Crystal; System; Functional; Remark; Result
O interstitial in low-density amorphous InGaZnO4 (4.75 g/cm³); at a site where it rests at charge 0 as a peroxide ion, with O bonded to Ga at 1.89 Å, In at 2.15 Å, and O bonded to Zn at 2.05 Å, In at 2.22 Å; DD-PBE0; "a learned potential made the glass; not checked against measurements, and a related check on crystals missed; a single hole may be bound too weakly; one site in one model; includes a lasting rearrangement of the glass; a lower form of another sort isn't counted"; effective correlation energy U -1.19 eV
interstitially incorporated C close to where the SiO2 film meets the 4H-SiC(1-100) substrate; 1.1 Å into the amorphous SiO2 from interface 1, bonded to 1 C + 1 O at charge +2, bonded to 1 O + 2 Si at charge -2; HISS; "one site in one model; includes a wider rearrangement of the stack; the defect moves or rebonds away from this site; the same calculation in HSE06 missed its lab check"; "effective correlation energy U (charge +1) 0.56 eV; effective correlation energy U (charge -1) 1.27 eV"